Simulation summary

## BN [F-43m], O on N's site, charge 0, spin 1/2, about Td symmetry, nucleus: B with 4 N at 1.56 to 1.57 Å, 2.56 Å from the atom with the most spin, mean of 12 alike
HSE results
remark: this charge is never the stable one; may not be the lowest state of this charge; not fully relaxed; the cell is far too small for this state; in a test radical the isotropic part was over 25% off the all-electron value
A(¹¹B) principal value (smallest in magnitude): -0.11 MHz
intermediate-magnitude principal value of the ¹¹B hyperfine tensor: -0.34 MHz
¹¹B hyperfine tensor eigenvalue of largest magnitude: 1.52 MHz
core spin-polarisation contribution to the ¹¹B Fermi contact term: -0.67 MHz